Computed values

DFT-PBE predicts that Cl substituting for O (site 3 of 3) in Ta2O5 (Pmmn) (10% Cl) (remark: doubtful: the moment doesn't fit the electron count, so bands are partly filled on this k-mesh) has a net spin moment of the cell of 0.598 μB and a largest spin moment on one atom of 0.216 μB.

DFT (r2SCAN) gives the (10$\bar{1}$0) facet of Pb$_6$SeTe$_5$ (P$\bar{3}$m1, no. 164) (3.9 Å slab) an ionization energy of 4.63 eV.

PBE+D3(BJ) gives a sheet of TaSnSe4 (P2/m) (2 layers) a mean distance to the nearest neighbour of 2.610 Å, a height between the outermost atoms of 9.120 Å and a mean spacing of the layers of 5.951 Å.

PET-OMAD-S (machine-learned potential) gives W$_{Zr}$ in zirconium iron palladium silicide (ZrFePdSi$_2$) (I$\bar{4}$m2, no. 119) (1-in-5 replacement) a substitution energy of 3.50 eV.